Calculated properties

tetragonal TiPt$_5$Be$_4$ in P4/mmm, #123
functional: r2SCAN
Ti 3d PDOS at E$_F$ (states/eV/Ti atom): 0.72
Pt 5d PDOS at E$_F$ (states/eV/Pt atom): 0.18

Hf8Co2Pt in C2/m
functional: r2SCAN
Hf 5d PDOS at E$_F$ (states/eV/Hf atom): 0.54
Co 3d PDOS at E$_F$ (states/eV/Co atom): 0.25
Pt 5d PDOS at E$_F$ (states/eV/Pt atom): 0.35

MgAg2Zn4 in Cm
functional: r2SCAN
Ag 4d PDOS at E$_F$ (states/eV/Ag atom): 0.033
Zn 3d PDOS at E$_F$ (states/eV/Zn atom): 0.004

trigonal Y$_6$Al$_3$S$_{14}$ in P3, #143
functional: r2SCAN
Y 4d PDOS at E$_F$ (states/eV/Y atom): 0.053
Al 3p PDOS at E$_F$ (states/eV/Al atom): 0.010
S 3p PDOS at E$_F$ (states/eV/S atom): 0.44

tetragonal Nb$_4$Rh$_5$Zn in P4/mmm, #123
functional: r2SCAN
Nb 4d PDOS at E$_F$ (states/eV/Nb atom): 1.05
Rh 4d PDOS at E$_F$ (states/eV/Rh atom): 0.47
Zn 3d PDOS at E$_F$ (states/eV/Zn atom): 0.016

Hf3TaV8 in P3m1
functional: r2SCAN
Hf 5d PDOS at E$_F$ (states/eV/Hf atom): 1.09
Ta 5d PDOS at E$_F$ (states/eV/Ta atom): 0.73
V 3d PDOS at E$_F$ (states/eV/V atom): 1.10

orthorhombic La$_4$SbSe$_2$S in Imma, #74
functional: r2SCAN+rVV10
La 5d PDOS at E$_F$ (states/eV/La atom): 0.74
La 4f PDOS at E$_F$ (states/eV/La atom): 0.17
Sb 5s PDOS at E$_F$ (states/eV/Sb atom): 0.002
Sb 5p PDOS at E$_F$ (states/eV/Sb atom): 0.12
Se 4p PDOS at E$_F$ (states/eV/Se atom): 0.063
S 3p PDOS at E$_F$ (states/eV/S atom): 0.046

monoclinic CrSnSe$_4$ in C2/m, #12
functional: r2SCAN+rVV10
Cr 3d PDOS at E$_F$ (states/eV/Cr atom): 0.35
Sn 5s PDOS at E$_F$ (states/eV/Sn atom): 0.007
Sn 5p PDOS at E$_F$ (states/eV/Sn atom): 0.053
Se 4p PDOS at E$_F$ (states/eV/Se atom): 0.65

CaPtGaSn in Cmc21
functional: r2SCAN
Ca 3d PDOS at E$_F$ (states/eV/Ca atom): 0.24
Pt 5d PDOS at E$_F$ (states/eV/Pt atom): 0.15
Ga 4s PDOS at E$_F$ (states/eV/Ga atom): 0.065
Ga 4p PDOS at E$_F$ (states/eV/Ga atom): 0.23
Sn 5s PDOS at E$_F$ (states/eV/Sn atom): 0.032
Sn 5p PDOS at E$_F$ (states/eV/Sn atom): 0.25

tetragonal RhPd$_3$Pt$_4$ in I4/mmm, #139
functional: r2SCAN
Rh 4d PDOS at E$_F$ (states/eV/Rh atom): 2.04
Pd 4d PDOS at E$_F$ (states/eV/Pd atom): 1.26
Pt 5d PDOS at E$_F$ (states/eV/Pt atom): 1.38

cubic CaScAgSn in F$\bar{4}$3m, #216
functional: r2SCAN
Ca 3d PDOS at E$_F$ (states/eV/Ca atom): 0.49
Sc 3d PDOS at E$_F$ (states/eV/Sc atom): 1.14
Ag 4d PDOS at E$_F$ (states/eV/Ag atom): 0.029
Sn 5s PDOS at E$_F$ (states/eV/Sn atom): 0.023
Sn 5p PDOS at E$_F$ (states/eV/Sn atom): 0.083

zincblende indium nitride
functional: r2SCAN
In 5s PDOS at E$_F$ (states/eV/In atom): 0.00
In 5p PDOS at E$_F$ (states/eV/In atom): 0.00
N 2p PDOS at E$_F$ (states/eV/N atom): 0.004

rhombohedral Ti$_3$TaC$_2$ in R$\bar{3}$m, #166
functional: r2SCAN
Ti 3d PDOS at E$_F$ (states/eV/Ti atom): 1.05
Ta 5d PDOS at E$_F$ (states/eV/Ta atom): 0.67
C 2p PDOS at E$_F$ (states/eV/C atom): 0.083

hexagonal Sc$_3$PdPt$_2$In$_3$ in P$\bar{6}$2m, #189
functional: r2SCAN
Sc 3d PDOS at E$_F$ (states/eV/Sc atom): 0.92
Pd 4d PDOS at E$_F$ (states/eV/Pd atom): 0.17
Pt 5d PDOS at E$_F$ (states/eV/Pt atom): 0.16
In 5s PDOS at E$_F$ (states/eV/In atom): 0.027
In 5p PDOS at E$_F$ (states/eV/In atom): 0.58

tetragonal Ca$_2$GaBi$_4$ in I4/mmm, #139
functional: r2SCAN+rVV10
Ca 3d PDOS at E$_F$ (states/eV/Ca atom): 0.19
Ga 4s PDOS at E$_F$ (states/eV/Ga atom): 0.059
Ga 4p PDOS at E$_F$ (states/eV/Ga atom): 0.15
Bi 6s PDOS at E$_F$ (states/eV/Bi atom): 0.028
Bi 6p PDOS at E$_F$ (states/eV/Bi atom): 0.41

hexagonal RhZnIn in P$\bar{6}$2m, #189
functional: r2SCAN
Rh 4d PDOS at E$_F$ (states/eV/Rh atom): 0.49
Zn 3d PDOS at E$_F$ (states/eV/Zn atom): 0.013
In 5s PDOS at E$_F$ (states/eV/In atom): 0.099
In 5p PDOS at E$_F$ (states/eV/In atom): 0.37

rhombohedral Ca$_4$LaY$_3$Se$_8$ in R$\bar{3}$m, #166
functional: r2SCAN+rVV10
Ca 3d PDOS at E$_F$ (states/eV/Ca atom): 0.28
La 5d PDOS at E$_F$ (states/eV/La atom): 1.00
La 4f PDOS at E$_F$ (states/eV/La atom): 0.17
Y 4d PDOS at E$_F$ (states/eV/Y atom): 1.05
Se 4p PDOS at E$_F$ (states/eV/Se atom): 0.066

La5CS4 in I4/m
functional: r2SCAN
La 5d PDOS at E$_F$ (states/eV/La atom): 0.61
La 4f PDOS at E$_F$ (states/eV/La atom): 0.12
C 2p PDOS at E$_F$ (states/eV/C atom): 0.12
S 3p PDOS at E$_F$ (states/eV/S atom): 0.052

tetragonal MgHf$_8$ in I4/mmm, #139
functional: r2SCAN
Hf 5d PDOS at E$_F$ (states/eV/Hf atom): 0.67

orthorhombic CaLa$_2$Te$_3$ in Immm, #71
functional: r2SCAN+rVV10
Ca 3d PDOS at E$_F$ (states/eV/Ca atom): 0.22
La 5d PDOS at E$_F$ (states/eV/La atom): 1.01
La 4f PDOS at E$_F$ (states/eV/La atom): 0.19
Te 5s PDOS at E$_F$ (states/eV/Te atom): 0.003
Te 5p PDOS at E$_F$ (states/eV/Te atom): 0.062

cubic Ca$_4$MgAg in F$\bar{4}$3m, #216
functional: r2SCAN
Ca 3d PDOS at E$_F$ (states/eV/Ca atom): 0.78
Ag 4d PDOS at E$_F$ (states/eV/Ag atom): 0.024

orthorhombic Zr$_2$As in Pnma, #62
functional: r2SCAN
Zr 4d PDOS at E$_F$ (states/eV/Zr atom): 0.93
As 4s PDOS at E$_F$ (states/eV/As atom): 0.013
As 4p PDOS at E$_F$ (states/eV/As atom): 0.10

orthorhombic ScPd$_2$Sb in Pmmn, #59
functional: r2SCAN
Sc 3d PDOS at E$_F$ (states/eV/Sc atom): 0.21
Pd 4d PDOS at E$_F$ (states/eV/Pd atom): 0.051
Sb 5s PDOS at E$_F$ (states/eV/Sb atom): 0.023
Sb 5p PDOS at E$_F$ (states/eV/Sb atom): 0.064

tetragonal ZrPt$_9$Al$_2$ in P4/mmm, #123
functional: r2SCAN
Zr 4d PDOS at E$_F$ (states/eV/Zr atom): 0.17
Pt 5d PDOS at E$_F$ (states/eV/Pt atom): 0.65
Al 3p PDOS at E$_F$ (states/eV/Al atom): 0.056

La2Rh6As3 in P-62m
functional: r2SCAN
La 5d PDOS at E$_F$ (states/eV/La atom): 0.18
La 4f PDOS at E$_F$ (states/eV/La atom): 0.036
Rh 4d PDOS at E$_F$ (states/eV/Rh atom): 0.90
As 4s PDOS at E$_F$ (states/eV/As atom): 0.025
As 4p PDOS at E$_F$ (states/eV/As atom): 0.24

monoclinic Y$_4$As$_2$PTe in P2/m, #10
functional: r2SCAN+rVV10
Y 4d PDOS at E$_F$ (states/eV/Y atom): 0.34
As 4s PDOS at E$_F$ (states/eV/As atom): 0.002
As 4p PDOS at E$_F$ (states/eV/As atom): 0.062
P 3p PDOS at E$_F$ (states/eV/P atom): 0.061
Te 5s PDOS at E$_F$ (states/eV/Te atom): 0.002
Te 5p PDOS at E$_F$ (states/eV/Te atom): 0.059

La2ZrZn in P4mm
functional: r2SCAN
La 5d PDOS at E$_F$ (states/eV/La atom): 0.94
La 4f PDOS at E$_F$ (states/eV/La atom): 0.12
Zr 4d PDOS at E$_F$ (states/eV/Zr atom): 0.93
Zn 3d PDOS at E$_F$ (states/eV/Zn atom): 0.013

tetragonal Ca$_2$FeO$_4$ in I4/mmm, #139
functional: r2SCAN+U
Ca 3d PDOS at E$_F$ (states/eV/Ca atom): 0.008
Fe 3d PDOS at E$_F$ (states/eV/Fe atom): 0.15
O 2p PDOS at E$_F$ (states/eV/O atom): 0.10

tetragonal Hf$_2$TiPt in P4/mmm, #123
functional: r2SCAN
Hf 5d PDOS at E$_F$ (states/eV/Hf atom): 0.59
Ti 3d PDOS at E$_F$ (states/eV/Ti atom): 0.43
Pt 5d PDOS at E$_F$ (states/eV/Pt atom): 0.20

monoclinic LaRh$_3$Sb$_2$ in C2/m, #12
functional: r2SCAN
La 5d PDOS at E$_F$ (states/eV/La atom): 0.27
La 4f PDOS at E$_F$ (states/eV/La atom): 0.051
Rh 4d PDOS at E$_F$ (states/eV/Rh atom): 0.34
Sb 5s PDOS at E$_F$ (states/eV/Sb atom): 0.016
Sb 5p PDOS at E$_F$ (states/eV/Sb atom): 0.19

cubic Tb$_3$Se$_4$ in I$\bar{4}$3d, #220
functional: r2SCAN
Tb 5d PDOS at E$_F$ (states/eV/Tb atom): 1.25
Se 4p PDOS at E$_F$ (states/eV/Se atom): 0.10

orthorhombic Sr$_4$Bi$_2$N in Cmmm, #65
functional: r2SCAN+rVV10
Sr 4d PDOS at E$_F$ (states/eV/Sr atom): 0.22
Bi 6s PDOS at E$_F$ (states/eV/Bi atom): 0.029
Bi 6p PDOS at E$_F$ (states/eV/Bi atom): 1.10
N 2p PDOS at E$_F$ (states/eV/N atom): 0.50